DFT results

According to r²SCAN, Cu2MnCr3S8 (Pmna, #53) has a field gradient Vzz (Cu) of 0.86 ×10²¹ V/m², a field gradient's asymmetry (Cu) of 0.30, a quadrupole coupling size (Cu) of 4.59 MHz, a highest NQR line (Cu) of 2.33 MHz, a field gradient Vzz (Mn) of -0.55 ×10²¹ V/m² and a field gradient's asymmetry (Mn) of 0.37.
At the r2SCAN+rVV10 level, Co(IO3)2·4H2O (P21/c) shows a field gradient Vzz (Co) of -10.0 ×10²¹ V/m², a field gradient's asymmetry (Co) of 0.43, a quadrupole coupling size (Co) of 102 MHz, a highest NQR line (Co) of 21.4 MHz, a field gradient Vzz (I) of -55.2 ×10²¹ V/m² and a field gradient's asymmetry (I) of 0.10.
At the r²SCAN level, Sc2PdAu (P4/mmm) shows a field gradient Vzz (Sc) of 0.02 ×10²¹ V/m².
According to r2SCAN+rVV10, La2InGaTe5 (Cmc21, #36) has a field gradient Vzz (In) of -0.67 ×10²¹ V/m², a field gradient's asymmetry (In) of 0.14, a quadrupole coupling size (In) of 12.6 MHz, a highest NQR line (In) of 2.09 MHz, a field gradient Vzz (Ga) of -1.39 ×10²¹ V/m² and a field gradient's asymmetry (Ga) of 0.74.
At the r²SCAN level, Li4Gd3Si4 (Immm, #71) shows a field gradient Vzz (Li) of 0.06 ×10²¹ V/m², a field gradient's asymmetry (Li) of 0.35, a quadrupole coupling size (Li) of 0.057 MHz and a highest NQR line (Li) of 0.029 MHz.
According to r²SCAN, SrYAg2 (P4/mmm, #123) has a field gradient Vzz (Ag) of -1.98 ×10²¹ V/m² and a field gradient's asymmetry (Ag) of 0.00.
At the r²SCAN level, KAgHfS3 (P21/m, #11) shows a field gradient Vzz (K) of -1.09 ×10²¹ V/m², a field gradient's asymmetry (K) of 0.58, a quadrupole coupling size (K) of 1.59 MHz, a highest NQR line (K) of 0.836 MHz, a field gradient Vzz (Ag) of -1.57 ×10²¹ V/m² and a field gradient's asymmetry (Ag) of 0.57.
According to r²SCAN, CeMn2Si2 (I4/mmm, #139) has a field gradient Vzz (Mn) of -1.10 ×10²¹ V/m², a field gradient's asymmetry (Mn) of 0.00, a quadrupole coupling size (Mn) of 8.77 MHz, a highest NQR line (Mn) of 2.63 MHz, a field gradient Vzz (Si) of 2.80 ×10²¹ V/m² and a field gradient's asymmetry (Si) of 0.05.